Simulation summary

Within WC, Au2ZnSiS4 (I-4) (remark: doubtful) is found to have a hole effective mass (harmonic mean over directions) of 0.879 mₑ. Within TASK, Mo3Se2S2Te2 (Cm) (at 4.5 GPa) is found to have a computed smallest valence-to-conduction band gap at the same k-point of 1.257 eV. hexagonal Ag5 Pt1 (P-62m) was studied in GGA-PBEsol, where its volume per atom equals 16.3 Å3/atom. tetragonal Ge1 Mg1 Na2 S4 (I-42m) was studied in r2SCAN meta-GGA, where its hole effective mass (harmonic mean over directions) equals 1.052 mₑ. Within HSE06+D3, tetragonal germanium tetraiodide (I-42m) is found to have a computed energy band gap of 2.85 eV. trigonal Cd3 S3 Te1 Zn1 (P3m1) (ε_[11-20] = +2%, uniaxial) was studied in HSE06 hybrid DFT, where its computed smallest valence-to-conduction band gap at the same k-point equals 0.593 eV. tetragonal Ga2 V1 Zn1 (I-4m2) was studied in LDA (VWN), where its computed energy band gap equals 0.00 eV. Within DFT-LDA, tetragonal Co1 La5 Sn1 (P4/mmm) (under biaxial strain of -3.6% in the (001) plane) is found to have a volume per atom of 26.2 Å3/atom.